Relaxed structures from a DFT study of OH on Se's site in free-standing monolayer 1T-SnSe2

They can include metastable forms and reference structures, such as a clean host or a free molecule. Learned potentials proposed many of the starting structures, and made any amorphous part.

A slab (HOSe71Sn36, charge -1), relaxed in HSE06:
109
Lattice="22.9362 0 0 -11.4681 19.8634 0 0 0 19" pbc="T T F"
Se 1.868 1.072 7.814
Se 20.976 1.076 7.777
Se -0.05 4.394 7.814
Se 19.101 4.427 7.844
Se 3.946 4.486 7.751
Se 11.472 17.641 7.845
Se 5.738 1.106 7.89
Se 9.545 1.078 7.939
Se 13.361 1.099 7.938
Se 17.161 1.072 7.887
Se 7.659 4.43 7.893
Se 11.488 4.422 7.934
Se 15.251 4.422 7.911
Se -1.926 7.688 7.909
Se 1.915 7.728 7.89
Se 5.754 7.73 7.893
Se 9.574 7.736 7.925
Se 13.376 7.709 7.934
Se 17.199 7.725 7.929
Se 0.007 11.038 7.946
Se 3.794 11.04 7.938
Se 11.452 11.042 7.935
Se 7.661 11.05 7.934
Se 5.72 14.334 7.938
Se 9.542 14.309 7.911
Se 13.377 14.345 7.93
Se 7.596 17.638 7.887
Se -7.686 17.664 7.909
Se -3.818 17.662 7.946
Se 3.816 17.653 7.932
Se -3.849 11.035 7.957
Se 15.306 11.045 7.951
Se -5.749 14.324 7.958
Se -1.926 14.338 7.965
Se 1.888 14.315 7.954
Se -0.039 17.653 7.954
Sn 2.039 3.385 9.162
Sn 22.873 0.011 9.32
Sn 21.001 3.252 9.319
Sn 3.811 0.008 9.439
Sn 5.767 3.317 9.422
Sn 17.189 3.305 9.441
Sn 0 6.609 9.438
Sn 3.844 6.648 9.422
Sn 9.544 16.546 9.442
Sn 7.601 19.839 9.42
Sn 9.565 3.312 9.497
Sn 13.376 3.307 9.497
Sn 7.66 6.631 9.468
Sn 11.472 6.623 9.498
Sn 15.289 6.617 9.489
Sn 19.111 6.591 9.463
Sn -1.915 9.917 9.51
Sn 1.904 9.926 9.495
Sn 5.739 9.939 9.497
Sn 9.559 9.936 9.499
Sn 13.379 9.932 9.506
Sn 17.198 9.92 9.514
Sn -3.834 13.237 9.53
Sn -0.013 13.233 9.525
Sn 3.809 13.234 9.513
Sn 7.64 13.243 9.497
Sn 11.462 13.245 9.49
Sn 15.278 13.247 9.514
Sn -1.927 16.547 9.526
Sn 1.893 16.543 9.515
Sn 5.711 16.539 9.489
Sn -5.75 16.559 9.511
Sn 13.351 16.567 9.464
Sn -3.832 19.861 9.496
Sn -0.015 19.858 9.513
Sn 3.798 19.852 9.489
O -0.261 2.057 10.287
Se 3.759 2.245 10.928
Se 1.911 5.445 10.928
Se 7.589 2.209 11.043
Se 15.297 2.193 11.044
Se 19.202 2.177 10.97
Se -1.854 5.372 10.971
Se 5.712 5.506 10.991
Se 17.226 5.507 11.034
Se 3.795 8.78 11.043
Se 7.635 15.463 11.044
Se 11.47 15.476 11.035
Se 5.729 18.758 11.035
Se -9.655 18.884 10.972
Se 9.574 18.854 10.97
Se 11.487 2.2 11.073
Se 9.553 5.543 11.056
Se 13.385 5.511 11.06
Se -3.826 8.76 11.062
Se 0.026 8.768 11.05
Se 7.664 8.813 11.056
Se 11.45 8.819 11.067
Se 15.311 8.808 11.072
Se -5.747 12.132 11.084
Se -1.916 12.138 11.088
Se 1.901 12.116 11.078
Se 9.552 12.148 11.061
Se 5.737 12.161 11.073
Se 13.371 12.168 11.072
Se -3.827 15.447 11.088
Se -0.03 15.433 11.089
Se 3.834 15.437 11.075
Se -7.707 15.483 11.063
Se -5.774 18.814 11.05
Se -1.936 18.764 11.078
Se 1.905 18.778 11.075
H -0.313 2.028 11.249
